Relaxed structures from a DFT study of Mg on Al's site at the perfect basal screw dislocation in AlN (P63mc)

They can include metastable forms and reference structures, such as a clean host or a free molecule. Learned potentials proposed many of the starting structures, and made any amorphous part.

The defect in the dipole's cell (Al287MgN288, charge -1), relaxed in r2SCAN:
576
Lattice="16.2484 -14.9327 1.5532 16.1962 14.9327 -1.5536 0 0 12.4276" pbc="T T T"
N 22.717 7.194 -0.667
Al 10.129 7.761 -0.596
Al 20.93 7.769 -0.476
N 20.931 9.671 -0.455
Al 11.93 10.243 -0.452
N 20.927 4.713 -0.366
Al 11.941 5.28 -0.383
N 11.926 7.175 -0.436
N 17.321 7.184 -0.362
Al 15.528 7.768 -0.357
N 15.529 9.663 -0.362
Al 17.324 10.254 -0.356
N 15.534 4.691 -0.275
Al 17.328 5.287 -0.285
N 17.321 12.15 -0.29
Al 15.528 12.739 -0.267
N 11.925 2.188 -0.158
Al 20.931 2.807 -0.217
N 17.312 2.201 -0.106
Al 15.528 2.793 -0.123
N 15.558 -0.295 0.126
Al 17.346 0.304 0.106
N 20.946 -0.303 0.197
Al 11.958 0.285 0.163
Al 22.71 0.359 0.233
N 25.525 2.148 0.226
N 3.776 2.197 0.18
Al 29.069 2.792 0.156
N 17.354 -2.782 0.296
Al 15.562 -2.192 0.27
N 11.966 -2.798 0.358
Al 20.961 -2.192 0.395
N 10.2 -0.313 0.354
Al 10.177 -2.201 0.503
Al 7.442 2.783 0.518
N 10.169 -5.266 0.616
Al 22.76 -4.671 0.63
N 22.749 -2.777 0.606
N 7.439 4.679 0.582
Al 25.436 5.283 0.585
N 26.383 -5.277 0.933
Al 6.536 -4.686 0.934
N 9.213 7.166 0.942
Al 23.643 7.733 0.875
N 6.522 -2.78 0.96
N 23.665 4.822 0.98
Al 9.224 5.269 0.954
Al 26.393 -2.194 1.053
N 20.017 7.189 1.097
Al 12.833 7.765 1.124
N 12.835 9.656 1.11
Al 20.022 10.252 1.115
N 28.184 -2.801 1.193
Al 4.731 -2.206 1.171
N 26.423 -0.322 1.21
N 9.177 2.182 1.239
Mg 23.696 2.762 1.176
N 12.844 4.685 1.198
Al 20.025 5.289 1.189
N 14.627 7.177 1.197
Al 18.226 7.77 1.182
N 18.225 9.667 1.189
Al 14.628 10.251 1.192
Al 6.481 0.317 1.303
N 18.226 4.7 1.276
Al 14.636 5.281 1.262
N 14.629 12.145 1.27
Al 18.224 12.738 1.271
N 4.72 -0.306 1.37
N 31.779 -0.296 1.429
Al 28.176 0.291 1.387
N 14.623 2.195 1.447
N 19.997 2.204 1.391
Al 12.837 2.79 1.381
Al 18.221 2.799 1.421
Al 1.119 0.3 1.456
N 14.664 -12.736 1.657
Al 18.243 -12.137 1.692
N 12.874 -0.303 1.732
N 18.249 -0.293 1.685
Al 14.653 0.295 1.661
Al 20.04 0.314 1.704
N 28.176 2.19 1.702
N 18.26 -10.238 1.835
Al 14.668 -9.651 1.841
N 14.663 -2.787 1.839
Al 18.259 -2.19 1.842
Al 4.683 2.802 1.776
Al 26.39 2.789 1.813
N 12.882 -10.243 1.897
Al 20.05 -9.643 1.926
N 14.664 -7.754 1.91
Al 18.257 -7.163 1.93
N 18.259 -5.27 1.923
Al 14.663 -4.683 1.916
N 20.044 -2.793 1.942
Al 12.87 -2.2 1.884
Al 9.222 0.266 1.9
N 6.436 2.171 1.937
N 20.052 -7.751 2.018
Al 12.867 -7.168 1.979
N 12.871 -5.274 1.996
Al 20.055 -4.682 1.998
N 23.713 -0.28 1.976
N 9.238 -2.784 2.1
N 26.387 4.68 2.082
Al 6.506 5.267 2.124
N 9.26 -7.738 2.154
Al 23.668 -7.171 2.239
N 23.675 -5.272 2.208
Al 9.247 -4.691 2.189
Al 23.673 -2.171 2.17
N 7.455 -5.275 2.462
Al 25.466 -4.678 2.47
Al 7.455 -2.199 2.502
Al 22.727 5.286 2.534
N 22.711 7.196 2.47
Al 10.129 7.762 2.51
N 25.455 -2.784 2.562
N 10.155 4.679 2.555
Al 20.926 7.771 2.635
N 3.818 -2.783 2.725
N 7.502 -0.301 2.71
N 20.923 4.709 2.747
Al 11.941 5.281 2.724
N 11.925 7.175 2.67
N 17.321 7.183 2.745
Al 15.529 7.768 2.749
N 15.529 9.663 2.745
N 20.93 9.672 2.653
Al 11.928 10.246 2.654
Al 29.083 -2.196 2.774
Al 25.432 0.29 2.752
Al 10.151 2.792 2.78
N 15.533 4.69 2.832
Al 17.328 5.286 2.821
Al 17.324 10.254 2.751
N 17.321 12.15 2.817
Al 15.528 12.74 2.839
N 29.095 -0.303 2.927
N 22.563 2.12 2.905
N 11.925 2.188 2.949
Al 20.88 2.802 2.933
N 2.025 -0.296 2.983
Al 3.807 0.305 2.972
Al 30.87 0.297 3
N 17.312 2.201 3
Al 15.527 2.792 2.983
N 17.346 -12.735 3.221
Al 15.557 -12.141 3.23
N 15.557 -0.296 3.233
Al 17.345 0.302 3.213
N 20.915 -0.328 3.312
Al 11.959 0.285 3.269
N 3.776 2.196 3.287
Al 29.064 2.795 3.267
N 15.569 -10.243 3.38
Al 17.358 -9.648 3.396
N 17.354 -2.784 3.403
Al 15.562 -2.193 3.376
Al 22.676 0.317 3.395
N 25.387 2.2 3.372
N 20.958 -10.232 3.48
Al 11.969 -9.652 3.477
N 11.962 -7.753 3.539
N 17.357 -7.754 3.475
Al 15.562 -7.165 3.465
N 15.565 -5.27 3.47
Al 17.359 -4.678 3.468
N 11.966 -2.798 3.465
Al 20.947 -2.207 3.502
N 10.2 -0.313 3.46
Al 20.961 -7.166 3.59
N 20.965 -5.27 3.572
Al 11.963 -4.691 3.557
Al 10.177 -2.201 3.608
Al 7.443 2.784 3.624
Al 10.162 -7.169 3.697
N 10.168 -5.268 3.73
Al 22.759 -4.67 3.736
N 22.744 -2.774 3.713
N 7.44 4.68 3.688
Al 25.439 5.261 3.681
N 22.754 -7.767 3.766
N 26.382 -5.275 4.039
Al 6.535 -4.686 4.037
N 9.213 7.168 4.048
Al 23.641 7.764 3.984
N 6.522 -2.78 4.067
N 23.657 4.685 4.089
Al 9.224 5.269 4.061
Al 26.389 -2.185 4.156
Al 23.631 2.777 4.201
N 20.014 7.19 4.207
Al 12.833 7.766 4.231
N 12.835 9.658 4.215
Al 20.023 10.251 4.223
N 28.178 -2.796 4.3
Al 4.731 -2.206 4.278
N 26.411 -0.3 4.305
N 9.177 2.182 4.345
N 12.844 4.686 4.305
Al 20.02 5.294 4.296
N 14.627 7.178 4.304
Al 18.223 7.771 4.29
N 18.225 9.668 4.297
Al 14.628 10.251 4.299
Al 6.482 0.317 4.409
N 18.222 4.7 4.385
Al 14.636 5.281 4.369
N 14.628 12.146 4.376
Al 18.224 12.738 4.378
N 4.72 -0.306 4.477
N 31.779 -0.296 4.535
Al 28.172 0.293 4.491
N 19.961 2.198 4.524
Al 12.837 2.791 4.488
Al 18.2 2.8 4.539
Al 1.119 0.3 4.562
N 14.623 2.196 4.554
N 14.659 -12.736 4.767
Al 18.244 -12.137 4.799
N 12.873 -0.304 4.839
N 18.236 -0.298 4.797
Al 14.653 0.295 4.769
Al 20.02 0.309 4.813
N 28.149 2.194 4.803
N 18.26 -10.238 4.942
Al 14.667 -9.651 4.948
N 14.662 -2.788 4.946
Al 4.684 2.803 4.882
Al 26.366 2.799 4.946
N 12.879 -10.242 5.006
Al 20.05 -9.642 5.033
N 14.663 -7.754 5.017
Al 18.257 -7.163 5.037
N 18.258 -5.269 5.031
Al 14.663 -4.683 5.022
Al 12.869 -2.2 4.991
Al 18.253 -2.193 4.951
Al 9.222 0.266 5.006
N 6.437 2.171 5.043
N 20.051 -7.75 5.126
Al 12.866 -7.169 5.085
N 12.871 -5.275 5.103
Al 20.054 -4.682 5.109
N 20.041 -2.791 5.059
N 23.714 -0.295 5.092
N 9.239 -2.78 5.207
N 26.38 4.687 5.192
Al 6.506 5.268 5.231
N 9.239 -7.762 5.263
Al 23.669 -7.169 5.345
N 23.675 -5.269 5.315
Al 9.249 -4.682 5.297
Al 23.673 -2.182 5.282
N 7.456 -5.262 5.571
Al 25.468 -4.676 5.576
Al 7.454 -2.197 5.608
N 22.723 7.174 5.564
Al 10.129 7.763 5.617
N 25.458 -2.779 5.667
N 10.155 4.679 5.661
Al 22.726 5.269 5.651
Al 20.931 7.766 5.74
N 3.819 -2.784 5.833
N 7.502 -0.299 5.817
Al 11.94 5.281 5.83
N 11.925 7.176 5.777
N 20.935 9.667 5.759
Al 11.929 10.246 5.761
Al 29.082 -2.194 5.88
Al 25.436 0.284 5.868
N 22.649 2.18 5.904
Al 10.151 2.793 5.887
N 15.532 4.691 5.939
N 20.925 4.707 5.851
Al 17.325 5.288 5.93
N 17.32 7.184 5.852
Al 15.528 7.769 5.856
N 15.529 9.664 5.852
Al 17.324 10.254 5.858
N 17.322 12.151 5.924
Al 15.529 12.74 5.945
N 29.093 -0.299 6.029
Al 20.898 2.804 6.019
N 2.026 -0.296 6.089
Al 3.808 0.305 6.079
Al 30.871 0.297 6.105
N 11.925 2.188 6.056
N 17.303 2.2 6.115
Al 15.522 2.793 6.094
N 17.346 -12.735 6.328
Al 15.557 -12.14 6.336
N 15.553 -0.296 6.342
Al 17.339 0.303 6.324
N 20.936 -0.302 6.417
Al 11.959 0.286 6.377
N 3.777 2.197 6.393
Al 29.059 2.795 6.37
N 15.569 -10.242 6.486
Al 17.358 -9.647 6.503
N 17.351 -2.783 6.513
Al 15.56 -2.193 6.485
Al 22.7 0.334 6.502
N 25.401 2.196 6.499
N 20.959 -10.232 6.586
Al 11.967 -9.65 6.584
N 11.958 -7.752 6.645
N 17.357 -7.753 6.582
Al 15.562 -7.164 6.572
N 15.564 -5.27 6.577
Al 17.358 -4.678 6.576
N 11.964 -2.799 6.572
Al 20.954 -2.195 6.61
N 10.2 -0.312 6.567
Al 20.961 -7.166 6.698
N 20.965 -5.27 6.68
Al 11.962 -4.693 6.663
Al 10.177 -2.198 6.716
Al 7.442 2.784 6.731
Al 10.157 -7.175 6.801
N 10.166 -5.273 6.833
Al 22.759 -4.67 6.846
N 22.744 -2.775 6.824
N 7.44 4.68 6.795
Al 25.447 5.271 6.799
N 22.754 -7.766 6.873
N 26.382 -5.273 7.145
Al 6.534 -4.676 7.146
Al 23.643 7.76 7.089
N 6.521 -2.775 7.175
N 23.666 4.695 7.196
Al 9.224 5.269 7.167
N 9.214 7.167 7.155
Al 26.392 -2.187 7.265
Al 23.664 2.794 7.301
N 20.017 7.189 7.311
Al 12.832 7.766 7.337
N 12.836 9.657 7.322
Al 20.024 10.25 7.329
N 28.181 -2.796 7.406
Al 4.73 -2.203 7.385
N 26.417 -0.303 7.411
N 12.843 4.686 7.411
Al 20.021 5.293 7.404
N 14.626 7.178 7.411
Al 18.225 7.771 7.396
N 18.226 9.668 7.403
Al 14.628 10.251 7.406
Al 6.481 0.318 7.516
N 9.177 2.183 7.452
N 18.225 4.7 7.49
Al 14.635 5.282 7.477
N 14.631 12.145 7.482
Al 18.224 12.738 7.485
N 4.72 -0.305 7.584
N 31.781 -0.295 7.639
Al 28.177 0.293 7.599
N 19.988 2.204 7.614
Al 12.835 2.791 7.596
Al 18.212 2.8 7.641
Al 1.12 0.3 7.668
N 14.619 2.196 7.663
N 14.655 -12.735 7.87
Al 18.245 -12.136 7.904
N 12.872 -0.304 7.947
N 18.246 -0.293 7.902
Al 14.651 0.295 7.877
Al 20.031 0.316 7.923
N 28.159 2.194 7.908
N 18.261 -10.238 8.048
Al 4.684 2.803 7.989
N 12.877 -10.241 8.11
Al 14.666 -9.65 8.054
Al 20.051 -9.642 8.14
N 14.662 -7.754 8.124
Al 18.258 -7.161 8.144
N 18.26 -5.267 8.138
Al 14.662 -4.683 8.129
N 14.661 -2.787 8.054
Al 12.868 -2.2 8.098
Al 18.256 -2.19 8.058
Al 9.223 0.268 8.113
Al 26.38 2.8 8.066
N 20.052 -7.75 8.232
Al 12.865 -7.167 8.191
N 12.87 -5.274 8.209
Al 20.056 -4.677 8.216
N 20.046 -2.782 8.165
N 23.717 -0.285 8.192
N 6.437 2.172 8.15
N 9.238 -2.781 8.313
N 26.386 4.689 8.301
Al 6.506 5.268 8.338
N 9.242 -7.757 8.372
N 23.676 -5.271 8.422
Al 9.249 -4.684 8.402
Al 23.674 -2.176 8.391
Al 23.669 -7.17 8.452
N 7.455 -5.266 8.674
Al 25.468 -4.676 8.683
Al 7.455 -2.194 8.716
N 22.724 7.176 8.666
Al 10.129 7.762 8.724
N 25.459 -2.779 8.774
N 10.155 4.679 8.768
Al 22.73 5.271 8.763
Al 20.932 7.765 8.848
N 3.819 -2.785 8.939
N 7.502 -0.298 8.924
Al 11.94 5.281 8.938
N 11.926 7.176 8.884
N 20.935 9.667 8.866
Al 11.931 10.244 8.868
Al 29.086 -2.195 8.987
Al 25.445 0.287 8.978
N 22.667 2.195 8.96
Al 10.151 2.793 8.994
N 15.533 4.691 9.045
N 20.928 4.712 8.957
Al 17.326 5.288 9.036
N 17.32 7.184 8.957
Al 15.528 7.769 8.963
N 15.529 9.664 8.959
Al 17.324 10.254 8.965
N 17.322 12.151 9.031
N 29.102 -0.301 9.133
Al 20.91 2.811 9.121
Al 15.528 12.74 9.053
N 2.025 -0.296 9.196
Al 3.807 0.306 9.186
Al 30.877 0.298 9.21
N 11.924 2.188 9.164
N 17.307 2.202 9.216
Al 15.524 2.793 9.198
N 17.348 -12.735 9.432
Al 15.56 -12.139 9.438
N 15.557 -0.295 9.448
Al 17.344 0.305 9.43
N 20.947 -0.294 9.523
Al 11.958 0.286 9.484
N 3.776 2.197 9.5
Al 29.077 2.799 9.471
N 15.57 -10.241 9.59
Al 17.359 -9.647 9.609
N 17.353 -2.781 9.619
Al 15.561 -2.192 9.591
Al 22.711 0.352 9.614
N 25.41 2.194 9.595
N 20.959 -10.232 9.693
Al 11.971 -9.647 9.692
N 17.358 -7.752 9.688
Al 15.563 -7.163 9.678
N 15.565 -5.269 9.683
Al 17.359 -4.676 9.683
N 11.965 -2.798 9.679
Al 20.96 -2.189 9.718
N 10.199 -0.312 9.674
N 11.96 -7.749 9.751
Al 20.961 -7.166 9.804
N 20.966 -5.27 9.785
Al 11.963 -4.692 9.77
Al 10.177 -2.199 9.823
Al 7.442 2.784 9.838
Al 10.159 -7.171 9.911
N 10.167 -5.27 9.938
N 22.746 -2.777 9.928
N 7.44 4.68 9.902
Al 25.448 5.273 9.911
N 22.754 -7.767 9.98
Al 22.759 -4.671 9.951
Al 23.643 7.765 10.193
N 26.384 -5.276 10.251
Al 6.535 -4.677 10.252
N 6.521 -2.775 10.28
N 23.667 4.697 10.3
Al 9.224 5.269 10.275
N 9.214 7.167 10.262
Al 26.398 -2.188 10.372
Al 23.661 2.79 10.417
N 20.015 7.19 10.416
Al 12.833 7.765 10.445
N 12.836 9.655 10.429
Al 20.023 10.251 10.436
N 28.186 -2.799 10.513
Al 4.73 -2.203 10.492
N 26.436 -0.309 10.51
N 12.844 4.686 10.518
Al 20.022 5.293 10.512
N 14.627 7.177 10.518
Al 18.224 7.771 10.503
N 18.225 9.668 10.509
Al 14.628 10.251 10.513
Al 6.481 0.318 10.623
N 9.177 2.182 10.56
N 18.223 4.703 10.596
Al 14.636 5.281 10.584
N 14.63 12.146 10.59
Al 18.224 12.737 10.592
N 4.719 -0.305 10.691
N 31.78 -0.295 10.748
Al 28.189 0.297 10.701
N 19.98 2.211 10.707
Al 12.837 2.791 10.703
Al 18.212 2.804 10.744
Al 1.12 0.3 10.776
N 14.622 2.196 10.769
N 14.667 -12.735 10.973
Al 18.244 -12.136 11.011
N 18.25 -0.292 11.007
Al 14.653 0.296 10.983
Al 20.037 0.325 11.027
N 28.189 2.196 11
N 12.873 -0.303 11.053
Al 4.683 2.803 11.096
N 12.884 -10.237 11.214
N 18.26 -10.238 11.155
Al 14.671 -9.648 11.16
Al 20.05 -9.643 11.246
N 14.665 -7.752 11.23
N 18.261 -5.267 11.244
Al 14.663 -4.682 11.236
N 14.662 -2.787 11.16
Al 12.869 -2.2 11.205
Al 18.259 -2.188 11.164
Al 9.222 0.266 11.221
Al 26.407 2.796 11.158
N 20.052 -7.751 11.339
Al 12.868 -7.166 11.298
Al 18.258 -7.161 11.251
N 12.872 -5.273 11.315
Al 20.057 -4.677 11.321
N 20.047 -2.784 11.268
N 23.747 -0.307 11.282
N 6.436 2.171 11.257
N 9.239 -2.779 11.419
N 26.393 4.694 11.404
Al 6.506 5.267 11.445
N 9.243 -7.753 11.478
N 23.677 -5.271 11.528
Al 9.25 -4.682 11.509
Al 23.685 -2.184 11.494
Al 23.669 -7.171 11.559
N 7.457 -5.261 11.778
Al 25.471 -4.68 11.79
Al 7.454 -2.197 11.823
N 25.466 -2.788 11.88
N 10.155 4.679 11.875
Al 22.734 5.282 11.875
N 3.819 -2.784 12.045
N 7.501 -0.3 12.031
N 22.64 2.144 11.98
Al 29.084 -2.195 12.095
Al 25.476 0.302 12.074
Al 10.151 2.792 12.101
N 29.096 -0.301 12.245
N 2.025 -0.296 12.304
Al 3.807 0.305 12.294
Al 30.873 0.297 12.32
N 17.348 -12.735 12.541
Al 15.559 -12.14 12.548
N 15.57 -10.242 12.699
Al 17.359 -9.648 12.716
N 20.958 -10.232 12.8
Al 11.973 -9.647 12.798
N 17.358 -7.753 12.795
Al 15.563 -7.164 12.786
N 15.565 -5.269 12.79
Al 17.359 -4.677 12.789
N 11.965 -7.748 12.857
Al 20.962 -7.167 12.91
N 20.967 -5.272 12.891
Al 11.964 -4.691 12.877
Al 10.164 -7.167 13.016
N 22.754 -7.768 13.087
